{"formula": "W₂Ru₅Ag", "sg": "#38", "xc": "r2SCAN", "volume [Å^3/atom]": 14.3}
{"formula": "LaPt₃B", "sg": "#99", "xc": "LDA", "volume [Å^3/atom]": 16.0}
{"formula": "MgZnIn", "sg": "#216", "xc": "PBEsol", "volume [Å^3/atom]": 21.3}
{"formula": "KTlS", "sg": "P3m1", "xc": "r2SCAN", "volume [Å^3/atom]": 32.0}
{"formula": "Ge₇C", "sg": "#38", "xc": "SG4", "volume [Å^3/atom]": 19.7}
{"formula": "RuPt", "sg": "#123", "xc": "MACE-MPA-0 (machine-learned potential)", "volume [Å^3/atom]": 14.6}
{"formula": "CuGaC₄N₄", "sg": "#215", "case": "-0.75% [111] uniaxial strain", "xc": "r2SCAN", "volume [Å^3/atom]": 19.6}
{"formula": "Cs₃AuC₄N₄", "sg": "#161", "xc": "PBEsol", "volume [Å^3/atom]": 24.8}
{"formula": "Ag₄Al₃", "sg": "#71", "case": "biaxial ε∥ = -1%, (001) plane", "xc": "r2SCAN", "volume [Å^3/atom]": 16.2}
{"formula": "Sc₂S₂Te", "sg": "#160", "xc": "vdW-DF2", "volume [Å^3/atom]": 25.8}
{"formula": "Al2AsSb", "sg": "Pmm2", "xc": "r2SCAN", "volume [Å^3/atom]": 26.0}
{"formula": "CaPdCl₅", "sg": "#15", "xc": "HSE06", "volume [Å^3/atom]": 26.3}